First-principles data

SnPdMgCa [F-43m] was studied in r²SCAN+rVV10, where its shear modulus equals 24 GPa and its modulus of elasticity equals 64 GPa.